DFT results

Crystal	Space group	Theory	Result
cesium copper zinc telluride (CsCuZnTe<sub>2</sub>)	Cmme, orthorhombic	HSE06	calculated direct gap E<sub>g</sub>^dir 2.70 eV; calculated band gap including spin-orbit coupling 2.25 eV; calculated direct band gap with SOC 2.46 eV
manganese iron sulfide (MnFe<sub>3</sub>S<sub>4</sub>)	P-43m, cubic	r²SCAN	main component V<sub>zz</sub> of the EFG tensor at Mn 2.00 ×10²¹ V/m²; EFG asymmetry parameter η at the Mn site 0.23; Mn quadrupolar coupling constant C<sub>Q</sub> (absolute value) 16.0 MHz; highest pure quadrupole resonance frequency of manganese 4.74 MHz; main component V<sub>zz</sub> of the EFG tensor at Fe 9.73 ×10²¹ V/m²; EFG asymmetry parameter η at the Fe site 0.22
intermetallic SnBi	I-4m2, tetragonal	r2SCAN+rVV10	ε<sub>2</sub>^inter(3 eV) 4.7; ε<sub>2</sub>^inter(5 eV) 4.2
calcium bismuth oxide (CaBi<sub>2</sub>O<sub>4</sub>)	Fdd2, orthorhombic	r2SCAN shifted to the HSE06 gap	static index of refraction (electronic only) 2.39; ε<sub>inf</sub> 5.70; optical constant n at 589 nm 2.58; long-wavelength birefringence 0.131; birefringence Δn at 589 nm 0.202; optical absorption edge at 1 μm⁻¹ (direct transitions only) 2.33 eV
bismuth fluoride (BiF<sub>3</sub>)	Cmcm, orthorhombic	r²SCAN	Bi–F nearest-neighbor distance 2.21 Å
La<sub>10</sub>Sb<sub>3</sub>Te<sub>3</sub>	P-62m, hexagonal	r2SCAN+rVV10	400–700 nm absorption cross section per volume of a sphere in water in the small-particle limit 20 μm²/μm³; 700–1350 nm absorption cross section per volume of a sphere in water in the small-particle limit 8.4 μm²/μm³
intermetallic NbV<sub>5</sub>Sn<sub>2</sub>	P-4m2, tetragonal	r²SCAN	highest spin moment in any atom-centred sphere 1.42 μB; average spin splitting in the highest 1 eV of occupied states 0.025 eV; average spin splitting in the lowest 1 eV of unoccupied states 0.035 eV; stabilization energy of the best altermagnetic state over the best competing magnetic state -7.3 meV per magnetic atom
intermetallic CaIrInSn	C2/m, monoclinic	r²SCAN	unscreened free-carrier plasma energy ħω_p 4.47 eV; smallest principal value of unscreened ħω_p 3.37 eV; energy of the lowest-lying plasmon 13.29 eV; solar absorptivity of the opaque material 45 %; visible transmittance T<sub>vis</sub> at a film thickness of 10 nm 32 %; bandwidth of hyperbolic dispersion 0.00 eV
sodium copper zirconium telluride (NaCu<sub>3</sub>ZrTe<sub>4</sub>)	P-43m, cubic	r2SCAN+rVV10	formation enthalpy -0.48 eV/atom
sodium tin bromide (Na<sub>2</sub>Sn<sub>5</sub>Br<sub>12</sub>)	C2/m, monoclinic	r2SCAN+rVV10	Sn 5s PDOS per atom integrated over occupied states 1.9; mean energy of the filled tin 5s states measured from the valence band edge -5.28 eV; Sn 5p PDOS per atom integrated over occupied states 1.5; Br 4p PDOS per atom integrated over occupied states 5.4; mean energy of the filled bromine 4p states measured from the valence band edge -2.45 eV
molybdenum manganese phosphide (MoMnP)	P-62m, hexagonal	r²SCAN	Mn quadrupolar coupling constant C<sub>Q</sub> (absolute value) 20.1 MHz; highest pure quadrupole resonance frequency of manganese 5.89 MHz
potassium iridium zinc hydride (KIrZnH<sub>6</sub>)	P312, trigonal	r2SCAN shifted to the HSE06 gap	n<sub>o</sub>(589 nm) 2.03; refractive index for 589 nm light polarised parallel to the c-axis 1.84